Calculated properties

Within HSE06 hybrid DFT, LuFeSi in Cmcm (remark: doubtful: it relaxed to a cell whose proportions differ from the given one's by over 8%) is found to have a net moment of 0.81 μB/atom.